Simulation summary

Within BEEF-vdW, ordered AlSe0.75S0.25 (Cm) is found to have a calculated energy gap of 1.70 eV.
ZrSi3C4 (P-4m2) was studied in M08-SO, where its calculated energy gap equals 3.89 eV.
InHgCuTe2S (P1) was studied in HSE06, where its calculated energy gap equals 0.39 eV.
Within r2SCAN, AgTiHf2 (P4/mmm) is found to have a calculated energy gap of 0.00 eV.